Relaxed structures from a DFT study of an adatom of B on free-standing monolayer 2H-MoSe2

They can include metastable forms and reference structures, such as a clean host or a free molecule. Learned potentials proposed many of the starting structures, and made any amorphous part.

A slab (BMo36Se72, charge +2, net moment 1 μB), relaxed in r2SCAN+rVV10:
109
Lattice="19.822 0 0 -9.911 17.1663 0 0 0 19" pbc="T T F"
Se 0.001 1.915 7.634
Se 3.306 1.908 7.631
Se 6.609 1.909 7.614
Se 9.911 1.908 7.606
Se 13.214 1.91 7.614
Se 16.517 1.908 7.631
Se -1.656 4.746 7.638
Se 1.657 4.746 7.638
Se 4.959 4.767 7.614
Se 8.261 4.769 7.602
Se 11.562 4.769 7.602
Se 14.864 4.767 7.614
Se -3.304 7.624 7.613
Se 0 7.612 7.621
Se 3.305 7.624 7.613
Se 6.609 7.628 7.606
Se 9.911 7.627 7.602
Se 13.214 7.628 7.606
Se -4.96 10.492 7.613
Se -1.654 10.488 7.614
Se 1.655 10.488 7.614
Se 4.961 10.492 7.613
Se 8.262 10.488 7.614
Se 11.561 10.488 7.614
Se 9.911 13.349 7.632
Se -6.628 13.357 7.638
Se -3.317 13.359 7.621
Se 0 13.354 7.614
Se 3.318 13.359 7.621
Se 6.629 13.358 7.638
Se -8.252 16.208 7.635
Se -4.972 16.227 7.638
Se -1.655 16.215 7.613
Se 1.656 16.215 7.613
Se 4.972 16.227 7.637
Se 8.252 16.208 7.634
Mo 0 0 9.233
Mo 3.293 0.032 9.309
Mo 6.611 0.008 9.279
Mo 9.911 0.004 9.269
Mo 13.212 0.008 9.279
Mo 16.529 0.032 9.309
Mo 1.675 2.835 9.309
Mo 18.148 2.835 9.309
Mo 4.964 2.865 9.284
Mo 8.263 2.865 9.266
Mo 11.56 2.865 9.266
Mo 14.859 2.865 9.284
Mo 0 5.704 9.288
Mo 3.313 5.72 9.279
Mo 6.614 5.722 9.266
Mo 9.911 5.721 9.262
Mo 13.209 5.722 9.266
Mo 16.51 5.72 9.279
Mo -1.654 8.577 9.273
Mo 1.654 8.577 9.273
Mo 4.96 8.58 9.269
Mo 8.262 8.577 9.266
Mo 11.56 8.577 9.266
Mo 14.863 8.58 9.269
Mo -3.309 11.444 9.273
Mo 0 11.444 9.27
Mo 3.31 11.444 9.273
Mo 6.614 11.436 9.279
Mo 9.911 11.434 9.284
Mo 13.209 11.436 9.279
Mo -4.97 14.313 9.287
Mo -1.655 14.309 9.272
Mo 1.656 14.309 9.272
Mo 4.971 14.313 9.288
Mo 8.293 14.298 9.309
Mo 11.53 14.298 9.309
Se 6.627 1.915 10.936
Se 9.911 1.912 10.926
Se 13.196 1.915 10.936
Se -1.667 4.779 10.944
Se 1.668 4.779 10.944
Se 4.973 4.78 10.936
Se 8.266 4.771 10.925
Se 11.557 4.771 10.925
Se 14.85 4.78 10.936
Se -3.309 7.633 10.932
Se 0 7.628 10.934
Se 3.31 7.633 10.932
Se 6.612 7.626 10.926
Se 9.911 7.622 10.925
Se 13.211 7.626 10.927
Se -4.954 10.483 10.932
Se -1.652 10.49 10.928
Se 1.653 10.49 10.928
Se 4.955 10.483 10.932
Se 8.257 10.469 10.936
Se 11.565 10.469 10.936
Se -6.605 13.332 10.944
Se 6.606 13.332 10.944
Se -3.304 13.351 10.934
Se 0 13.352 10.928
Se 3.305 13.351 10.934
Se -4.938 16.22 10.943
Se -1.645 16.215 10.932
Se 1.646 16.215 10.932
Se 4.938 16.22 10.944
Se 3.344 1.93 10.968
Se 16.478 1.93 10.968
Se 9.911 13.305 10.968
Se 0 1.97 11.08
Se -8.204 16.181 11.078
Se 8.205 16.181 11.079
B 0 -0.001 11.398

A slab (BMo36Se72, charge +2, net moment 3 μB), relaxed in r2SCAN+rVV10:
109
Lattice="19.822 0 0 -9.911 17.1663 0 0 0 19" pbc="T T F"
Se 3.295 1.901 7.712
Se 6.598 1.904 7.686
Se 9.907 1.908 7.68
Se 13.215 1.909 7.683
Se 16.514 1.917 7.694
Se -0.01 1.951 7.663
Se 1.649 4.75 7.706
Se -1.655 4.755 7.703
Se 4.949 4.765 7.688
Se 8.257 4.763 7.679
Se 11.559 4.766 7.679
Se 14.866 4.773 7.687
Se -3.306 7.625 7.688
Se -0.001 7.619 7.695
Se 3.303 7.623 7.686
Se 6.602 7.624 7.68
Se 9.91 7.628 7.677
Se 13.217 7.627 7.681
Se -4.957 10.493 7.687
Se -1.651 10.488 7.687
Se 1.651 10.488 7.686
Se 4.957 10.491 7.682
Se 8.262 10.483 7.684
Se 11.563 10.484 7.685
Se -6.617 13.35 7.704
Se 6.619 13.347 7.689
Se 9.919 13.342 7.688
Se -3.316 13.354 7.692
Se 0 13.355 7.685
Se 3.317 13.356 7.688
Se -8.228 16.18 7.662
Se -4.969 16.223 7.705
Se -1.655 16.21 7.686
Se 1.65 16.213 7.684
Se 4.96 16.228 7.689
Se 8.226 16.19 7.655
Mo 0.015 0.01 9.177
Mo 9.909 0.004 9.342
Mo 13.21 0.004 9.346
Mo 8.253 2.857 9.341
Mo 11.561 2.86 9.34
Mo 6.609 5.718 9.341
Mo 9.908 5.723 9.337
Mo 13.207 5.721 9.342
Mo -4.958 8.584 9.345
Mo -1.657 8.58 9.348
Mo 1.657 8.58 9.347
Mo 4.955 8.584 9.342
Mo 8.256 8.573 9.34
Mo 11.564 8.575 9.341
Mo -3.303 11.443 9.347
Mo 0.001 11.448 9.344
Mo 3.307 11.443 9.343
Mo 6.611 11.436 9.345
Mo 9.915 11.436 9.35
Mo -1.656 14.303 9.346
Mo 1.658 14.305 9.343
Mo 4.97 14.318 9.347
Mo 8.289 14.277 9.349
Mo 3.289 0.003 9.378
Mo 6.611 0.002 9.351
Mo 16.514 0.035 9.351
Mo 1.649 2.847 9.38
Mo 4.958 2.863 9.355
Mo 14.857 2.871 9.352
Mo 18.157 2.85 9.374
Mo -0.002 5.711 9.36
Mo 3.302 5.721 9.352
Mo 16.516 5.722 9.353
Mo 13.211 11.433 9.352
Mo -4.964 14.312 9.358
Mo 11.545 14.294 9.369
Se 3.325 1.917 11.026
Se 6.614 1.908 11.011
Se 9.909 1.91 11.001
Se 13.203 1.91 11.007
Se 16.487 1.923 11.022
Se -1.663 4.778 11.021
Se 1.66 4.781 11.019
Se 4.962 4.775 11.009
Se 8.261 4.766 11
Se 11.555 4.767 11
Se 14.854 4.779 11.009
Se -3.309 7.632 11.008
Se 0 7.632 11.008
Se 3.308 7.633 11.008
Se 6.605 7.625 11.001
Se 9.909 7.624 11
Se 13.213 7.625 11.003
Se -4.953 10.487 11.008
Se -1.649 10.49 11.005
Se 1.652 10.492 11.003
Se 4.956 10.489 11.004
Se 8.258 10.473 11.003
Se 11.562 10.472 11.009
Se -6.604 13.334 11.015
Se -3.305 13.349 11.009
Se 6.611 13.341 11.003
Se 9.911 13.317 11.023
Se 0.003 13.354 11.003
Se 3.313 13.354 11.001
Se -4.939 16.216 11.016
Se -1.645 16.21 11.006
Se 1.648 16.212 11.002
Se 4.95 16.223 11.005
Se 8.259 16.21 11.054
Se 0 2.019 11.238
Se -8.172 16.16 11.221
B 0.076 0.052 11.345

A slab (BMo36Se72, net moment 1 μB), relaxed in r2SCAN+rVV10:
109
Lattice="19.822 0 0 -9.911 17.1663 0 0 0 19" pbc="T T F"
Se 8.159 16.154 7.647
Se 0.008 1.969 7.706
Se -8.202 16.188 7.706
Se 3.303 1.906 7.799
Se 6.605 1.906 7.779
Se 9.907 1.906 7.772
Se 13.21 1.91 7.765
Se 16.519 1.926 7.758
Se -1.649 4.762 7.781
Se 1.657 4.758 7.789
Se 4.954 4.766 7.779
Se 8.257 4.766 7.772
Se 11.562 4.769 7.767
Se 14.867 4.775 7.767
Se -3.3 7.629 7.774
Se 0.002 7.622 7.781
Se 3.302 7.625 7.778
Se 6.605 7.626 7.772
Se 9.912 7.627 7.767
Se 13.218 7.631 7.769
Se -4.953 10.493 7.774
Se -1.651 10.49 7.777
Se 1.651 10.488 7.776
Se 4.951 10.484 7.769
Se 8.26 10.484 7.765
Se 11.57 10.487 7.767
Se 6.605 13.333 7.756
Se 9.928 13.341 7.758
Se -6.611 13.356 7.781
Se -3.308 13.356 7.781
Se -0.002 13.351 7.776
Se 3.303 13.35 7.769
Se -4.962 16.222 7.789
Se -1.656 16.212 7.778
Se 1.644 16.211 7.769
Se 4.939 16.219 7.756
Mo 9.868 17.142 9.131
Mo 6.61 0.001 9.44
Mo 9.911 0 9.431
Mo 13.208 0.002 9.421
Mo 16.511 0.032 9.39
Mo 18.173 2.846 9.434
Mo 4.962 2.864 9.441
Mo 8.26 2.861 9.432
Mo 11.561 2.863 9.425
Mo 14.863 2.867 9.421
Mo -3.305 5.722 9.431
Mo 0.002 5.715 9.44
Mo 3.307 5.723 9.44
Mo 6.609 5.722 9.432
Mo 9.912 5.722 9.426
Mo 13.214 5.723 9.425
Mo -4.954 8.583 9.43
Mo -1.65 8.582 9.434
Mo 1.652 8.582 9.435
Mo 4.956 8.582 9.431
Mo 8.261 8.58 9.425
Mo 11.564 8.581 9.425
Mo -6.607 11.442 9.431
Mo -3.303 11.445 9.434
Mo 0.001 11.444 9.433
Mo 3.306 11.444 9.428
Mo 6.606 11.437 9.421
Mo 9.915 11.437 9.421
Mo -4.96 14.309 9.44
Mo -1.652 14.305 9.435
Mo 1.653 14.306 9.428
Mo 4.963 14.309 9.416
Mo 8.284 14.282 9.39
Mo 11.552 14.314 9.434
Mo 3.3 0.006 9.451
Mo 1.656 2.853 9.451
Se 3.318 1.915 11.104
Se 6.615 1.91 11.096
Se 9.914 1.909 11.086
Se 13.213 1.909 11.079
Se 16.505 1.911 11.078
Se -1.657 4.762 11.088
Se 1.658 4.774 11.098
Se 4.962 4.773 11.096
Se 8.263 4.77 11.087
Se 11.563 4.769 11.083
Se 14.862 4.769 11.084
Se -3.304 7.629 11.088
Se 0 7.628 11.093
Se 3.306 7.633 11.093
Se 6.611 7.631 11.087
Se 9.912 7.628 11.083
Se 13.214 7.629 11.084
Se -4.956 10.49 11.088
Se -1.651 10.49 11.09
Se 1.655 10.493 11.089
Se 4.958 10.492 11.086
Se 8.26 10.487 11.079
Se 11.562 10.485 11.084
Se -6.615 13.349 11.088
Se 9.908 13.338 11.078
Se -3.304 13.351 11.093
Se 0.004 13.352 11.089
Se 3.314 13.357 11.081
Se 6.622 13.355 11.062
Se -4.947 16.214 11.098
Se -1.647 16.212 11.093
Se 1.655 16.213 11.086
Se 4.967 16.223 11.062
Se 8.279 16.223 11.09
B 0.121 0.069 11.231
Se 0.006 2.031 11.353
Se -8.149 16.155 11.352

A slab (BMo36Se72, net moment 1 μB), relaxed in r2SCAN+rVV10:
109
Lattice="19.822 0 0 -9.911 17.1663 0 0 0 19" pbc="T T F"
Se 16.514 1.965 7.641
Se 4.904 16.187 7.64
Se 0.004 1.89 7.726
Se 3.301 1.902 7.712
Se 6.602 1.905 7.705
Se 9.901 1.908 7.699
Se 13.198 1.917 7.69
Se -1.645 4.757 7.711
Se 1.651 4.763 7.711
Se 4.953 4.767 7.705
Se 8.255 4.771 7.7
Se 11.557 4.777 7.699
Se 14.859 4.767 7.702
Se -3.302 7.622 7.711
Se 0.001 7.628 7.709
Se 3.303 7.63 7.707
Se 6.607 7.633 7.705
Se 9.911 7.636 7.705
Se 13.215 7.633 7.707
Se -4.955 10.491 7.713
Se -1.65 10.49 7.71
Se 1.654 10.491 7.709
Se 4.96 10.494 7.71
Se 8.264 10.495 7.712
Se 11.563 10.497 7.714
Se -6.614 13.356 7.721
Se -3.304 13.352 7.712
Se 0.008 13.355 7.711
Se 3.318 13.351 7.711
Se 6.625 13.357 7.726
Se 9.9 13.362 7.737
Se -8.274 16.217 7.736
Se -4.961 16.21 7.714
Se -1.654 16.211 7.706
Se 1.65 16.22 7.701
Se 8.293 16.193 7.674
Mo 16.509 0.006 9.15
Mo 13.209 0.036 9.344
Mo 14.834 2.849 9.345
Mo 3.307 0.001 9.377
Mo 6.607 0 9.366
Mo 9.909 0.003 9.361
Mo -1.633 2.843 9.364
Mo 1.658 2.857 9.373
Mo 4.955 2.861 9.364
Mo 8.254 2.864 9.358
Mo 11.55 2.869 9.355
Mo 0.002 5.721 9.367
Mo 3.304 5.722 9.364
Mo 6.606 5.723 9.36
Mo 9.906 5.726 9.358
Mo 13.211 5.723 9.361
Mo 16.518 5.708 9.365
Mo -4.955 8.58 9.366
Mo -1.65 8.58 9.366
Mo 1.653 8.583 9.366
Mo 4.956 8.583 9.363
Mo 8.259 8.584 9.364
Mo 11.563 8.584 9.366
Mo -6.606 11.444 9.373
Mo -3.301 11.443 9.368
Mo 0.004 11.445 9.366
Mo 3.306 11.443 9.367
Mo 6.614 11.441 9.373
Mo 9.912 11.441 9.377
Mo -8.261 14.307 9.388
Mo -4.954 14.304 9.373
Mo -1.648 14.307 9.366
Mo 1.664 14.313 9.364
Mo 4.982 14.296 9.364
Mo 8.252 14.323 9.403
Mo 9.892 17.163 9.402
Se 0.013 1.917 11.042
Se 3.311 1.911 11.031
Se 6.608 1.909 11.02
Se 9.903 1.912 11.015
Se 13.188 1.923 11.017
Se -1.649 4.761 11.018
Se 1.656 4.771 11.024
Se 4.957 4.77 11.02
Se 8.256 4.77 11.016
Se 11.555 4.773 11.016
Se 14.861 4.755 11.013
Se -3.303 7.62 11.021
Se 0.001 7.629 11.024
Se 3.305 7.629 11.021
Se 6.607 7.628 11.02
Se 9.91 7.628 11.02
Se 13.215 7.626 11.022
Se -4.951 10.487 11.026
Se -1.648 10.489 11.023
Se 1.653 10.49 11.024
Se 4.956 10.486 11.024
Se 8.26 10.482 11.031
Se 11.567 10.486 11.029
Se -6.601 13.349 11.035
Se 6.606 13.334 11.042
Se 9.915 13.34 11.041
Se -3.297 13.351 11.025
Se 0.009 13.356 11.021
Se 3.312 13.354 11.018
Se -8.248 16.215 11.041
Se -4.949 16.212 11.029
Se -1.648 16.214 11.021
Se 1.661 16.225 11.012
Se 16.52 1.934 11.148
Se 4.937 16.2 11.14
B 6.717 17.107 11.261
Se 8.405 16.128 11.36

A slab (BMo36Se72, net moment 1 μB), relaxed in r2SCAN+rVV10:
109
Lattice="19.822 0 0 -9.911 17.1663 0 0 0 19" pbc="T T F"
Se -0.061 2.092 7.546
Se -8.131 16.069 7.55
Se 3.309 1.91 7.667
Se 6.62 1.903 7.695
Se 9.92 1.905 7.722
Se 13.217 1.905 7.747
Se -1.684 4.792 7.727
Se 1.657 4.811 7.683
Se 4.959 4.78 7.694
Se 8.265 4.77 7.716
Se 11.565 4.767 7.734
Se 14.859 4.768 7.743
Se -3.311 7.635 7.738
Se -0.006 7.643 7.721
Se 6.611 7.637 7.722
Se 9.912 7.63 7.734
Se 13.213 7.627 7.743
Se 3.307 7.652 7.712
Se -4.954 10.48 7.739
Se -1.649 10.492 7.731
Se 1.659 10.501 7.729
Se 4.965 10.507 7.736
Se 8.259 10.492 7.747
Se 11.56 10.483 7.744
Se -6.602 13.311 7.727
Se -3.295 13.339 7.722
Se 0.013 13.351 7.729
Se -4.917 16.195 7.685
Se -1.631 16.204 7.713
Se 1.671 16.212 7.736
Se 16.49 1.877 7.766
Se 9.872 13.34 7.767
Se 3.326 13.363 7.751
Se 6.635 13.377 7.777
Se 4.993 16.221 7.777
Se 8.339 16.256 7.865
Mo 0.364 0.213 9.054
Mo 1.616 2.882 9.302
Mo 4.957 2.861 9.335
Mo -6.607 17.125 9.305
Mo 13.216 -0.001 9.409
Mo 8.256 2.858 9.367
Mo 11.557 2.861 9.392
Mo 14.855 2.87 9.41
Mo 18.134 2.877 9.375
Mo 0.001 5.728 9.367
Mo 3.308 5.735 9.356
Mo 6.604 5.72 9.367
Mo 9.908 5.719 9.385
Mo 13.21 5.721 9.399
Mo 16.508 5.733 9.398
Mo -4.956 8.582 9.4
Mo -1.652 8.586 9.389
Mo 1.653 8.588 9.378
Mo 4.957 8.587 9.38
Mo 8.257 8.576 9.392
Mo 11.561 8.577 9.399
Mo -3.3 11.441 9.39
Mo 0.004 11.446 9.387
Mo 3.308 11.446 9.395
Mo 6.608 11.443 9.409
Mo 9.914 11.427 9.411
Mo 13.22 11.428 9.399
Mo -4.951 14.302 9.368
Mo -1.647 14.303 9.379
Mo 1.656 14.307 9.395
Mo 4.966 14.31 9.427
Mo 11.559 14.263 9.377
Mo -3.291 17.162 9.357
Mo 0.005 17.164 9.381
Mo 16.508 0.009 9.473
Mo 8.263 14.287 9.474
Se 3.285 1.897 10.946
Se 6.591 1.906 11.009
Se 9.896 1.906 11.037
Se -1.648 4.78 11.037
Se 1.659 4.755 11
Se 4.947 4.754 11.009
Se 8.247 4.761 11.029
Se 11.552 4.767 11.05
Se 0.006 7.625 11.035
Se 3.304 7.626 11.03
Se 6.599 7.616 11.037
Se 9.905 7.619 11.05
Se -1.646 10.493 11.047
Se 1.652 10.487 11.044
Se -6.594 13.347 11.039
Se -3.304 13.358 11.036
Se -0.003 13.352 11.044
Se -4.963 16.225 11.002
Se -1.655 16.214 11.03
B 9.674 17.025 10.971
Se -0.026 1.926 11.092
Se 13.198 1.914 11.061
Se 16.506 1.934 11.073
Se 14.859 4.78 11.063
Se -3.299 7.637 11.056
Se 13.212 7.627 11.057
Se -4.946 10.489 11.056
Se 4.95 10.479 11.052
Se 8.257 10.47 11.062
Se 11.57 10.475 11.063
Se 3.296 13.346 11.061
Se 6.589 13.315 11.093
Se 9.929 13.324 11.074
Se -8.255 16.177 11.097
Se 1.64 16.213 11.052
Se 4.917 16.214 11.092
Se 8.05 16.09 11.454

A slab (BMo36Se72, net moment 3 μB), relaxed in r2SCAN+rVV10:
109
Lattice="19.822 0 0 -9.911 17.1663 0 0 0 19" pbc="T T F"
Se 0 1.997 7.69
Se -8.182 16.167 7.692
Se 8.186 16.169 7.694
Se 3.311 1.911 7.779
Se 6.61 1.906 7.775
Se 9.912 1.905 7.775
Se 13.212 1.906 7.775
Se 16.512 1.91 7.779
Se -1.659 4.771 7.777
Se 1.66 4.772 7.777
Se 4.956 4.771 7.775
Se 8.26 4.768 7.774
Se 11.563 4.768 7.774
Se 14.867 4.771 7.775
Se -3.303 7.631 7.778
Se 0 7.626 7.781
Se 3.304 7.632 7.778
Se 6.606 7.63 7.775
Se 9.912 7.629 7.774
Se 13.217 7.63 7.775
Se -4.953 10.489 7.778
Se -1.651 10.49 7.779
Se 1.652 10.491 7.779
Se 4.954 10.49 7.778
Se 8.258 10.488 7.775
Se 11.566 10.488 7.776
Se -6.608 13.343 7.778
Se 6.61 13.344 7.778
Se 9.911 13.343 7.779
Se -3.306 13.353 7.782
Se 0.001 13.351 7.779
Se 3.308 13.353 7.781
Se -4.949 16.217 7.777
Se -1.649 16.21 7.778
Se 1.651 16.211 7.778
Se 4.951 16.217 7.778
Mo 0.003 0.004 9.108
Mo 3.308 0.004 9.431
Mo 6.613 0 9.436
Mo 9.912 -0.001 9.435
Mo 13.21 0 9.436
Mo 16.517 0.005 9.432
Mo 1.658 2.861 9.431
Mo 4.963 2.865 9.433
Mo 8.261 2.861 9.432
Mo 11.562 2.861 9.432
Mo 14.86 2.864 9.433
Mo 18.164 2.861 9.431
Mo -3.306 5.726 9.436
Mo 0.001 5.715 9.436
Mo 3.307 5.726 9.436
Mo 6.609 5.723 9.432
Mo 9.912 5.721 9.43
Mo 13.214 5.722 9.432
Mo -4.955 8.583 9.435
Mo -1.652 8.583 9.437
Mo 1.653 8.583 9.436
Mo 4.956 8.583 9.435
Mo 8.259 8.581 9.432
Mo 11.564 8.58 9.432
Mo -6.604 11.439 9.436
Mo -3.303 11.443 9.437
Mo 0.001 11.444 9.437
Mo 3.304 11.444 9.436
Mo 6.606 11.439 9.436
Mo 9.912 11.435 9.433
Mo -4.961 14.308 9.437
Mo -1.651 14.305 9.437
Mo 1.653 14.305 9.437
Mo 4.962 14.308 9.437
Mo 8.264 14.298 9.432
Mo 11.56 14.298 9.432
Se 3.315 1.913 11.082
Se 6.613 1.909 11.092
Se 9.912 1.908 11.09
Se 13.21 1.909 11.092
Se 16.508 1.914 11.083
Se -1.658 4.771 11.091
Se 1.659 4.771 11.091
Se 4.961 4.771 11.092
Se 8.261 4.769 11.088
Se 11.562 4.769 11.088
Se 14.862 4.771 11.091
Se -3.304 7.631 11.094
Se 0.001 7.625 11.092
Se 3.305 7.632 11.094
Se 6.609 7.628 11.09
Se 9.911 7.627 11.088
Se 13.214 7.628 11.09
Se -4.953 10.488 11.094
Se -1.651 10.49 11.094
Se 1.652 10.49 11.094
Se 4.954 10.488 11.094
Se 8.259 10.484 11.092
Se 11.564 10.483 11.092
Se -6.608 13.344 11.092
Se 6.609 13.344 11.092
Se 9.912 13.337 11.084
Se -3.306 13.353 11.093
Se 0.001 13.351 11.094
Se 3.308 13.353 11.092
Se -4.949 16.216 11.092
Se -1.649 16.211 11.094
Se 1.65 16.212 11.094
Se 4.951 16.217 11.091
B 0 0.001 11.31
Se 0 1.985 11.262
Se -8.193 16.173 11.261
Se 8.193 16.173 11.263

A slab (BMo36Se72, charge +1), relaxed in r2SCAN+rVV10:
109
Lattice="19.822 0 0 -9.911 17.1663 0 0 0 19" pbc="T T F"
Se 0 1.912 7.646
Se 6.608 1.907 7.64
Se 9.911 1.906 7.635
Se 13.215 1.907 7.64
Se 4.957 4.768 7.64
Se 8.26 4.768 7.631
Se 11.563 4.768 7.631
Se 14.866 4.768 7.641
Se -3.303 7.624 7.642
Se 0 7.613 7.65
Se 3.303 7.624 7.642
Se 6.607 7.629 7.635
Se 9.911 7.628 7.631
Se 13.215 7.629 7.635
Se -4.959 10.493 7.642
Se -1.654 10.489 7.643
Se 1.654 10.489 7.644
Se 4.959 10.493 7.642
Se 8.26 10.489 7.64
Se 11.563 10.489 7.64
Se -3.317 13.359 7.65
Se 0 13.353 7.643
Se 3.317 13.359 7.65
Se -8.255 16.209 7.646
Se -1.656 16.214 7.642
Se 1.657 16.214 7.642
Se 8.255 16.21 7.646
Se 3.305 1.907 7.655
Se 16.518 1.907 7.655
Se -1.654 4.745 7.661
Se 1.654 4.744 7.661
Se 9.911 13.35 7.655
Se -6.628 13.36 7.66
Se 6.629 13.361 7.661
Se -4.974 16.226 7.66
Se 4.975 16.226 7.661
Mo 0 -0.001 9.245
Mo 3.293 0.034 9.324
Mo 6.608 0.006 9.304
Mo 9.911 0.002 9.297
Mo 13.215 0.006 9.304
Mo 16.53 0.034 9.325
Mo 1.677 2.833 9.324
Mo 18.146 2.833 9.325
Mo 4.964 2.865 9.306
Mo 8.262 2.863 9.293
Mo 11.56 2.863 9.293
Mo 14.858 2.865 9.306
Mo 0 5.704 9.313
Mo 3.309 5.718 9.304
Mo 6.612 5.722 9.293
Mo 9.911 5.721 9.289
Mo 13.211 5.722 9.293
Mo 16.513 5.718 9.304
Mo -1.653 8.578 9.301
Mo 1.653 8.578 9.301
Mo 4.958 8.581 9.297
Mo 8.261 8.579 9.293
Mo 11.562 8.579 9.293
Mo 14.865 8.581 9.297
Mo -3.308 11.445 9.301
Mo 0 11.444 9.299
Mo 3.309 11.445 9.301
Mo 6.613 11.44 9.304
Mo 9.911 11.434 9.306
Mo 13.209 11.44 9.304
Mo -4.971 14.313 9.313
Mo -1.655 14.308 9.301
Mo 1.655 14.308 9.301
Mo 4.971 14.313 9.313
Mo 8.295 14.297 9.324
Mo 11.527 14.297 9.324
Se 3.34 1.927 10.991
Se 6.621 1.914 10.96
Se 9.911 1.91 10.952
Se 13.201 1.914 10.96
Se 16.483 1.927 10.991
Se -1.662 4.768 10.966
Se 1.663 4.768 10.966
Se 4.969 4.776 10.96
Se 8.264 4.77 10.95
Se 11.559 4.77 10.951
Se 14.854 4.776 10.96
Se -3.307 7.63 10.958
Se 0 7.626 10.96
Se 3.308 7.63 10.958
Se 6.611 7.627 10.953
Se 9.911 7.624 10.95
Se 13.212 7.627 10.953
Se -4.956 10.486 10.958
Se -1.652 10.489 10.956
Se 1.653 10.489 10.956
Se 4.957 10.486 10.958
Se 8.258 10.474 10.96
Se 11.564 10.474 10.96
Se -6.612 13.342 10.966
Se 6.613 13.342 10.966
Se 9.911 13.31 10.991
Se -3.306 13.353 10.96
Se 0 13.352 10.956
Se 3.307 13.353 10.96
Se -4.95 16.221 10.966
Se -1.649 16.214 10.958
Se 1.649 16.215 10.958
Se 4.95 16.221 10.966
Se 0 1.972 11.136
Se -8.203 16.18 11.135
Se 8.203 16.18 11.136
B 0 -0.001 11.369

A slab (BMo36Se72, charge +1), relaxed in r2SCAN+rVV10:
109
Lattice="19.822 0 0 -9.911 17.1663 0 0 0 19" pbc="T T F"
Se 0.033 2.054 7.511
Se 8.149 16.111 7.511
Se 13.195 1.91 7.632
Se 16.496 1.92 7.6
Se -1.663 4.791 7.628
Se 11.553 4.774 7.649
Se 14.854 4.784 7.632
Se -3.308 7.643 7.648
Se 1.638 16.21 7.648
Se 4.93 16.211 7.628
Se 3.327 1.861 7.706
Se 6.603 1.904 7.681
Se 9.899 1.908 7.656
Se 1.68 4.78 7.657
Se 4.962 4.76 7.674
Se 8.256 4.767 7.665
Se 0.005 7.633 7.652
Se 3.313 7.63 7.665
Se 6.611 7.627 7.67
Se 9.91 7.632 7.665
Se 13.208 7.639 7.656
Se -4.963 10.503 7.673
Se -1.656 10.496 7.663
Se 1.654 10.489 7.661
Se 4.959 10.482 7.665
Se 8.27 10.489 7.674
Se 11.564 10.496 7.681
Se 3.303 13.346 7.652
Se 6.611 13.322 7.657
Se -6.629 13.376 7.728
Se -3.318 13.36 7.685
Se -0.007 13.352 7.663
Se 9.963 13.354 7.706
Se -8.272 16.219 7.738
Se -4.988 16.219 7.728
Se -1.667 16.213 7.673
Mo 19.615 0.12 9.02
Mo 6.613 0.004 9.348
Mo 9.911 0.002 9.317
Mo 13.208 0.005 9.295
Mo 16.523 0.01 9.251
Mo 1.677 2.86 9.306
Mo 4.963 2.862 9.346
Mo 8.262 2.863 9.327
Mo 11.56 2.864 9.304
Mo 14.858 2.866 9.279
Mo 18.163 2.852 9.251
Mo 0 5.715 9.3
Mo 3.314 5.726 9.326
Mo 6.611 5.721 9.329
Mo 9.911 5.722 9.318
Mo 13.21 5.723 9.304
Mo 16.51 5.726 9.295
Mo -1.652 8.58 9.311
Mo 1.654 8.58 9.318
Mo 4.958 8.581 9.327
Mo 8.262 8.58 9.329
Mo 11.563 8.58 9.327
Mo 14.865 8.582 9.317
Mo -3.303 11.443 9.331
Mo 0.002 11.443 9.319
Mo 3.307 11.443 9.318
Mo 6.609 11.434 9.326
Mo 9.914 11.437 9.346
Mo 13.214 11.437 9.348
Mo -1.651 14.305 9.331
Mo 1.654 14.307 9.311
Mo 4.961 14.308 9.3
Mo 8.273 14.284 9.306
Mo -8.251 14.323 9.426
Mo -4.952 14.303 9.369
Mo -6.619 17.15 9.427
Se 16.512 1.911 10.912
Se -1.661 4.746 10.935
Se 4.971 16.232 10.935
B -9.562 16.966 10.942
Se 0.021 1.89 10.973
Se 3.311 1.931 11.012
Se 6.623 1.917 11.001
Se 9.922 1.909 10.974
Se 13.218 1.912 10.951
Se 1.65 4.771 10.965
Se 4.962 4.779 10.994
Se 8.267 4.77 10.984
Se 11.567 4.766 10.968
Se 14.864 4.763 10.951
Se -3.302 7.62 10.966
Se -0.003 7.618 10.967
Se 3.303 7.633 10.984
Se 6.61 7.628 10.987
Se 9.913 7.622 10.984
Se 13.218 7.619 10.974
Se -4.945 10.473 10.989
Se -1.644 10.481 10.977
Se 1.654 10.489 10.975
Se 4.952 10.489 10.984
Se 8.253 10.479 10.994
Se 11.562 10.472 11.001
Se -6.578 13.306 11.029
Se -3.283 13.339 11.003
Se 0.012 13.35 10.978
Se 9.894 13.333 11.012
Se 3.312 13.359 10.967
Se 6.604 13.352 10.966
Se -4.902 16.21 11.029
Se -1.632 16.212 10.989
Se 1.661 16.216 10.966
Se 8.286 16.204 10.972
Se -7.978 16.05 11.489
